We ran RPBE ΔSCF on r2SCAN+rVV10 geometries on a surface Ti atom (bonded to 5 Si, and to 2 C of the adsorbate; level with the adsorbate-free surface's top heavy atom) beside intact adsorbed Mo(CO)6 on bare C54-TiSi2(001) (coverage 0.64 per nm²) (remark: its lab check passed, but had no case like this; the thin slab distorts; the surface is metastable, as it has a lower form; its calibration, in a metal, may not carry over; at best metastable, as a reacted form is lower) and found that its core-level Ti 2p3/2 binding energy (from the Fermi level, calibrated to one measured line) is 454.05 eV.